Mg-substituted cubic BN (F-43m) ([Mg] = 1.3×10²¹ cm⁻³, 1.56% of B sites), periodically repeated neutral dopants, lattice constants fixed at the undoped r2SCAN values, no SOC by HSE06 on r2SCAN geometries (remark: not checked against measurements; its carriers are neither clearly free nor bound; the valence band edge is ill-defined) -> calculated mean in-gap impurity-band position ⟨E$_{IB}$⟩ − E$_{VBM}$ (minority spin) 0.36 eV, calculated bottom of the in-gap minority-spin impurity band, measured from the valence band maximum 0.27 eV, calculated energy above E$_{v}$ of the top of the minority-spin impurity band in the band gap 0.45 eV, occupancy of the minority-spin in-gap impurity band 56 %, dopant (Mg) contribution to the spin-minority defect band in the gap 5 %, degree of localisation of the minority-spin in-gap impurity band on the atoms neighbouring Mg 40 %
amorphous In$_{2}$O$_{3}$, O atom (bonded to 3 In; 3.33 Å from the defect) at interstitial H (charge +1; as a hydroxyl; nearest metals In at 2.4 Å, In at 2.7 Å, In at 2.7 Å, In at 2.8 Å and In at 2.8 Å) by LAK on r2SCAN geometries (remark: such values missed their lab check; a learned potential made the glass) -> nuclear quadrupole coupling constant C_Q of ¹⁷O 4.15 MHz
chlorinated monoclinic HfO2(-111), with 2.3 terminal Cl and 6.9 bridging Cl per nm², one impact of a neutral 15 eV Ar atom, incident along the normal, aimed at a point 0.1 Å from the highest Hf atom, on a line that passes 0.10 Å from Hf at the top and 1.27 Å from O 1.5 Å below the top, slab at 0 K, depths below the host's highest atom, negative above it by r2SCAN molecular dynamics (remark: one trajectory, not a mean) -> potential energy gain after 1.3 fs -0.03 eV, potential energy gain after 8.9 fs 0.03 eV, potential energy gain after 16.6 fs 0.56 eV, potential energy gain after 24.3 fs 2.35 eV, potential energy gain after 34.3 fs 5.69 eV, potential energy gain after 44.2 fs 10.37 eV
gaseous ZnCl2(NCMe), name: (acetonitrile)dichlorozinc by binary-encounter-Bethe (BEB) theory on G0W0 levels//ωB97X-D3(BJ) (remark: this method missed its lab check) -> maximum total ionisation cross section by electron impact 15.4 Å²